[r²SCAN] La3ScZn4 in P4/mmm, no. 123: density of states at the Fermi level = 1.01 per eV per atom
[r²SCAN+rVV10] Rb4CaU3S12 in Im-3m, no. 229: mean Bader atomic volume of rubidium = 27.9 Å³, mean Bader atomic volume of calcium = 12.9 Å³, mean Bader atomic volume of uranium = 17.3 Å³, mean Bader atomic volume of sulfur = 31.6 Å³
[r²SCAN] LaVSn3 in P6_3/mmc, no. 194: principal component of the electric field gradient at the lanthanum site = -2.43 ×10²¹ V/m², ηQ(La) = 0.00, La quadrupolar coupling constant CQ (absolute value) = 12.1 MHz, highest nuclear quadrupole resonance frequency of lanthanum = 2.59 MHz, principal component of the electric field gradient at the vanadium site = -1.45 ×10²¹ V/m², ηQ(V) = 0.00
[r²SCAN] LaMnPt2 in R-3m, no. 166: lightness in the CIE L*a*b* color space = 76, color coordinate a* = 1, b* = 0.00, metric chroma C*ab = 2
[r²SCAN] Li2YPuF8 in I-4, no. 82: volume = 13 Å³/atom
[r²SCAN] Ta6W5Ru in Immm (remark: metallic, and in good metals electrons carry most of the heat): bulk-to-shear modulus ratio = 2.58, longitudinal sound velocity = 4.77 km s⁻¹, transverse wave speed cT = 2.41 km s⁻¹, vm = 2.70 km s⁻¹, θ_Debye = 315 K, minimal lattice thermal conductivity (k_min) = 0.82 W/m·K
[r²SCAN] Nb4Pt5Sn5 in I-4, no. 82: 5p orbital population per Sn atom (occupied states) = 2.8, centroid of the occupied Sn 5p PDOS (E_VBM = 0) = -2.68 eV
[r²SCAN] TlSrIO6 in P-31c: formation energy relative to the convex hull = 0.0 meV per atom, atomization energy per atom = 3.67 eV/atom, ρ_calc = 6.22 g/cc, E_form (SOC) = -1.186 eV/atom
[r²SCAN] Sc6C2PS3 in C2/m, no. 12: maximum ρλ over the transport axes = 33.8 ×10⁻¹⁶ Ω m²
[r²SCAN] La2CoPd3As4 in P-4m2, no. 115: single-crystal elastic constant C11 = 158 GPa, single-crystal elastic constant C12 = 77.5 GPa, single-crystal elastic constant C13 = 96.0 GPa, single-crystal elastic constant C33 = 165 GPa, single-crystal elastic constant C44 = 53.0 GPa, single-crystal elastic constant C66 = 36.9 GPa
[r²SCAN+rVV10] ScPSe2S2 in P-1: ∂Eg/∂p = -40.9 meV/GPa, calculated derivative of the band gap with respect to ln V = 0.93 eV, calculated direct-gap volume deformation potential aV = 0.89 eV, bulk modulus −V(∂P/∂V) = 22.8 GPa
[HSE06] Rb3YU2Te6 in C2/m, no. 12: mh* (DOS) = 7.6 m_0, effective density of states at the valence band edge at 300 K = 5.2e+20 per cm³